When orthorhombic Ti$_6$CrIr$_5$ (Cmmm) is calculated with r²SCAN, the density of states N(E) averaged over approximately E$_F$ ± 0.4 eV is 0.760 states/eV per atom.

We ran MS-B86bl on monoclinic BaPt$_4$Pd$_8$ (C2/m) and found that its density of states N(E) averaged over approximately E$_F$ ± 0.4 eV is 1.185 states/eV per atom.

When I on the Te site (6-fold site) in delta-Sb$_2$Te (1 in 12) is calculated with HSEsol, the density of states N(E) averaged over approximately E$_F$ ± 0.4 eV is 0.285 states/eV per atom.

We ran GGA-PBEsol on Cr on the Fe site in D019 Fe$_3$Sn (1 in 18) and found that its density of states N(E) averaged over approximately E$_F$ ± 0.4 eV is 0.782 states/eV per atom, its electron spin polarization in an energy window around E$_F$ is -14.81 %, its total spin moment per cell is 37.76 μ_B and its maximum local spin moment is 2.295 μ_B.

When W on the Cu site in L10 AuCu (P4/mmm) (1 in 16) is calculated with r²SCAN, the density of states N(E) averaged over approximately E$_F$ ± 0.4 eV is 0.351 states/eV per atom.

We ran r²SCAN on O substituting for N in Fe3PtN (R-3m) (1 in 7) and found that its density of states N(E) averaged over approximately E$_F$ ± 0.4 eV is 0.684 states/eV per atom, its electron spin polarization in an energy window around E$_F$ is -74.69 %, its total spin moment per cell is 61.06 μ_B and its maximum local spin moment is 2.882 μ_B.

When trigonal ordered Hf$_{0.5}$Zr$_{1.5}$N (P$\bar{3}$m1) is calculated with HSE, the density of states N(E) averaged over approximately E$_F$ ± 0.4 eV is 0.546 states/eV per atom.

We ran GGA-PBEsol on Ta2Se (P4/nmm) and found that its density of states N(E) averaged over approximately E$_F$ ± 0.4 eV is 0.598 states/eV per atom.

We ran r²SCAN on orthorhombic Y$_4$IrSe$_3$ (Cmmm) and found that its density of states N(E) averaged over approximately E$_F$ ± 0.4 eV is 0.591 states/eV per atom.

When Cd substituting for Pd in B2 PdAl (Pm-3m) (1 in 16) is calculated with r²SCAN, the density of states N(E) averaged over approximately E$_F$ ± 0.4 eV is 0.304 states/eV per atom.

We ran r²SCAN on Zr3TiTa2Ge4 (Amm2) and found that its density of states N(E) averaged over approximately E$_F$ ± 0.4 eV is 0.458 states/eV per atom, its Hill-averaged shear modulus G$_H$ is 98.07 GPa, its modulus of elasticity (Hill average) is 243.4 GPa, its mixing enthalpy with respect to P4/mbm Ti$_2$TaGe$_2$ and P4/mbm Zr$_2$TaGe$_2$ is 16.37 meV per atom, its Hill-averaged Poisson ratio is 0.241 and its longitudinal acoustic velocity (polycrystalline average) is 5.629 km/s.

When a neutral Pt monovacancy (next to 6 Ir and 6 Pt) in tetragonal Ir$_4$Pt$_5$ (I4/mmm) (27-atom cell) is calculated with HSE, the density of states N(E) averaged over approximately E$_F$ ± 0.4 eV is 0.934 states/eV per atom.

When Si on the Bi site in trigonal Ni$_2$In$_2$Bi (P3m1) (1 in 6) is calculated with r²SCAN, the density of states N(E) averaged over approximately E$_F$ ± 0.4 eV is 0.438 states/eV per atom.

We ran LDA on tetragonal PdNi$_2$Ge$_2$Si (P4mm) and found that its density of states N(E) averaged over approximately E$_F$ ± 0.4 eV is 0.454 states/eV per atom.

We ran r²SCAN on rhombohedral Mg$_3$Pd$_3$In (R$\bar{3}$m) and found that its density of states N(E) averaged over approximately E$_F$ ± 0.4 eV is 0.340 states/eV per atom.

When As on the Bi site in monoclinic ordered Cs$_{0.5}$K$_{0.5}$PbBi (Cm) (1 in 12) is calculated with GGA-PBEsol (remark: doubtful: this method may have relaxed the cell to another structure than the given one), the density of states N(E) averaged over approximately E$_F$ ± 0.4 eV is 0.294 states/eV per atom.

When neutral Mg on the Cu site in cubic MgYNiCu (F$\bar{4}$3m) (32-atom cell) is calculated with sX-LDA, the density of states N(E) averaged over approximately E$_F$ ± 0.4 eV is 0.571 states/eV per atom.

When rhombohedral Hf$_2$Ta$_2$WC$_5$ (R$\bar{3}$m) is calculated with r²SCAN, the density of states N(E) averaged over approximately E$_F$ ± 0.4 eV is 0.282 states/eV per atom.

When Cd on the Ga site (next to 3 As and 1 Te) in orthorhombic Ga$_5$As$_3$Te$_3$ (Pmm2) (1 in 15) is calculated with vdW-DF2, the density of states N(E) averaged over approximately E$_F$ ± 0.4 eV is 0.131 states/eV per atom.

When Pb substituting for Sn in Mg4Au2Sn (R-3m) (1 in 4) is calculated with PBEsol+D3(BJ), the density of states N(E) averaged over approximately E$_F$ ± 0.4 eV is 0.335 states/eV per atom.

When Ta2NbW5Ge2Si14 (Amm2) (close pair) is calculated with r²SCAN, the density of states N(E) averaged over approximately E$_F$ ± 0.4 eV is 0.221 states/eV per atom and the E(pair) − E(isolated defects) is 0.026 eV.

When monoclinic Ag$_9$Cu (P2/m) is calculated with WC, the density of states N(E) averaged over approximately E$_F$ ± 0.4 eV is 0.259 states/eV per atom.

We ran HSE on a neutral N monovacancy in tetragonal Mg$_2$YSnN (P4/mmm) (30-atom cell) and found that its density of states N(E) averaged over approximately E$_F$ ± 0.4 eV is 0.160 states/eV per atom.

We ran SCAN+rVV10 on a neutral Cd monovacancy in tetragonal Yb$_2$CdS$_4$ (I4$_1$/amd) (28-atom cell) and found that its density of states N(E) averaged over approximately E$_F$ ± 0.4 eV is 0.398 states/eV per atom.

We ran r²SCAN on orthorhombic Sc$_3$CoAg$_2$ (Cmmm) and found that its density of states N(E) averaged over approximately E$_F$ ± 0.4 eV is 0.720 states/eV per atom.

We ran vdW-DF3-opt1 on ZrTe3 (P21/m) and found that its density of states N(E) averaged over approximately E$_F$ ± 0.4 eV is 0.338 states/eV per atom.

We ran GGA-PBEsol on Ta on the Ca site in cubic CaPtGe (P2$_1$3) (1 in 8) and found that its density of states N(E) averaged over approximately E$_F$ ± 0.4 eV is 0.423 states/eV per atom.

We ran GGA-PBEsol on Na substituting for Sr in SrGaSi (I41md) (1 in 10) and found that its density of states N(E) averaged over approximately E$_F$ ± 0.4 eV is 0.437 states/eV per atom.

We ran HSE on monoclinic Ti$_2$Nb$_3$Ta$_2$C$_7$ (Cm) and found that its density of states N(E) averaged over approximately E$_F$ ± 0.4 eV is 0.271 states/eV per atom.

We ran rev-vdW-DF2 on a neutral Au-on-Ca antisite in CaAuAl (Pnma) (24-atom cell) and found that its density of states N(E) averaged over approximately E$_F$ ± 0.4 eV is 0.418 states/eV per atom.

We ran r²SCAN on a neutral Pt vacancy (site 2 of 5) in Pt7Ag5 (Pmm2) (36-atom cell) and found that its density of states N(E) averaged over approximately E$_F$ ± 0.4 eV is 0.660 states/eV per atom.

When Ni on the Cu site (site 2 of 2) in hexagonal Cu$_6$InSn (P$\bar{6}$m2) (1 in 18) is calculated with HSE (remark: doubtful), the density of states N(E) averaged over approximately E$_F$ ± 0.4 eV is 0.241 states/eV per atom.